NbW3S8 (space group Cm, monoclinic); LAK; density of states within about 0.4 eV of the Fermi level 0.272 states/eV per atom
Bi3TiAl2O9 (space group P4/mmm, tetragonal); DFT (PBE) (remark: doubtful); density of states within about 0.4 eV of the Fermi level 0.183 states/eV per atom
FePt3 (space group P4/mmm, tetragonal), +0.75% equibiaxial strain in (001); DFT (PBEsol); density of states within about 0.4 eV of the Fermi level 0.932 states/eV per atom; largest spin moment on one atom 3.202 μB; energy relative to the unstrained cell 1.434 meV/atom; mean in-plane stress, positive in tension 2.062 GPa [lab value: unstrained FePt3 (Cu3Au type, Pm-3m): ordered moment 3.3 μB (for Fe, atomically ordered, neutron diffraction)]
Cr3Hf2ZrN6 (space group Amm2, orthorhombic), shear strain of +4.5% between the [010] and [100] directions; DFT (PBE); density of states within about 0.4 eV of the Fermi level 0.300 states/eV per atom; spin polarisation near the Fermi level 7.36 %; largest spin moment on one atom 2.943 μB
TaWMo2Se8 (space group Pmm2, orthorhombic); r²SCAN+D3(BJ); density of states within about 0.4 eV of the Fermi level 0.225 states/eV per atom
InNa3O2 (space group Pmmm, orthorhombic); DFT (r2SCAN); density of states within about 0.4 eV of the Fermi level 0.224 states/eV per atom
rutile vanadium dioxide (space group P42/mnm, tetragonal), ferromagnetic (001) planes stacked antiferromagnetically; LDA+U; density of states within about 0.4 eV of the Fermi level 0.188 states/eV per atom; largest spin moment on one atom 0.927 μB
WTi3O8 (space group P2/m, monoclinic); DFT (PBE) (remark: doubtful); density of states within about 0.4 eV of the Fermi level 0.396 states/eV per atom